DFT results

crystal; system; theory; remark; result
α-cristobalite SiO2(101) with 4.9 single silanols per nm²; "Si atom (in Cl3H2HfO3Si; bonded to 3 O, and to O of the surface) of the adsorbed product of the step Si-O-H* + HfCl4 → Si-O-HfCl3* + HCl (earlier: SiCl4 binds at O-H and loses Cl as HCl, then H2O replaces the grafted group's Cl with OH, releasing HCl (three times)), coverage 0.61 per nm²"; r²SCAN on r²SCAN+rVV10 geometries; the product may have lower forms; "Q_Bader of Si (ground state) 3.22 e; net Bader charge of the core-ionized silicon atom, core-hole charge included 3.48 e; Bader electrons gained by the adsorbate upon core-hole creation (overestimates the charge transfer) 0.21"
sinoite (Si2N2O); oxygen divacancy (Va_{O}–Va_{O}), charge state -2; r²SCAN; the vacancy's electrons may be shared out unevenly; "Bader charge of one Si atom 3.9 Å from the defect center 3.12 e; Bader charge of one O atom 3.9 Å from the defect center -1.64 e"
amorphous Si3N4 with 4.3 NH2 and 4.3 NH per nm²; "surface Si atom (bonded to 3 N, and to O of the adsorbate; 1.4 Å below the adsorbate-free surface's top heavy atom) beside reacted CF3COOH (split into C2F3O2 (on Si) and H (on N)), coverage 0.86 per nm²"; r²SCAN on r²SCAN+rVV10 geometries; "one small patch, and a learned potential made the glass; the surface is metastable, as it has a lower form; other products may be lower"; "Q_Bader of Si (ground state) 3.12 e; net Bader charge of the core-ionized silicon atom, core-hole charge included 3.15 e"
pristine p(2×2)-reconstructed Si(100) with buckled dimers; "surface Si atom (bonded to 2 Si, and to P of the adsorbate; 0.4 Å below the adsorbate-free surface's top heavy atom) beside reacted PCl3 (split into P (on Si) and 3 × Cl (on Si)), 0.85 nm⁻² coverage"; r²SCAN on r²SCAN+rVV10 geometries; other products may be lower; "Q_Bader of Si (ground state) 0.57 e; net Bader charge of the core-ionized silicon atom, core-hole charge included -0.83 e"
adsorbate-free (111) surface of CoSi2 with Si/Co/Si as its top three atomic layers; "surface Si atom (bonded to 3 Co, and to N of the adsorbate; 0.2 Å above the adsorbate-free surface's top heavy atom) beside intact adsorbed NH, 0.91 nm⁻² coverage"; r²SCAN on r²SCAN+rVV10 geometries; a bond of the surface opens; "Q_Bader of Si (ground state) 0.75 e; net Bader charge of the core-ionized silicon atom, core-hole charge included 0.10 e"
bare, unpassivated NiSi(010) (space group No. 62, Pnma setting, b shortest); "surface Si atom (bonded to 4 Ni and Si, and to Cl of the adsorbate; 0.1 Å above the adsorbate-free surface's top heavy atom) beside intact adsorbed MoOCl4, 0.89 nm⁻² coverage"; r²SCAN on r²SCAN+rVV10 geometries; "the thin slab distorts; the surface is metastable, as it has a lower form; at best metastable, as a reacted form is lower"; "Q_Bader of Si (ground state) 0.76 e; net Bader charge of the core-ionized silicon atom, core-hole charge included -0.03 e"